UBC (Cmcm), neutral H interstitial, 24-atom cell, from the pure elements by DFT-PBEsol → defect formation energy 0.05 eV
cubic AgCl₆Cs₂Fe (Fm-3m, #225), neutral chlorine monovacancy, 40-atom cell, from the pure elements by DFT-PBEsol (remark: not the ground state) → defect formation energy 1.39 eV
monoclinic BLa₂Pd₆Sn (C2/m, #12), neutral tin interstitial, 30-atom cell, from the pure elements by DFT-r2SCAN → defect formation energy 0.52 eV
tetragonal BLa₂Pd₄Pt₂ (I4/mmm, #139), neutral interstitial nitrogen, 36-atom cell, from the pure elements by DFT-r2SCAN → defect formation energy -0.01 eV
MoMn2Al (Fm-3m), neutral Mo vacancy, 32-atom cell, from the pure elements by PET-OMat-S (machine-learned potential) → defect formation energy 2.67 eV
rhombohedral Re₃S₄SnTe₄ (R3m, #160), neutral sulfur monovacancy (next to 2 Re), 24-atom cell, from the pure elements by DFT-r2SCAN → defect formation energy 2.77 eV
As₂Si, neutral silicon monovacancy (site 1 of 2) in a sheet, 48-atom cell, As-rich by DFT-r2SCAN → defect formation energy 2.39 eV
rhombohedral AgAu₂Mg₄Rh (R-3m, #166), neutral rhodium antisite on the magnesium site (next to 3 Ag, 4 Au, 6 Mg and 1 Rh), 32-atom cell, from the pure elements by TPSS (remark: doubtful: it includes the strain energy of another functional's geometry) → defect formation energy 1.24 eV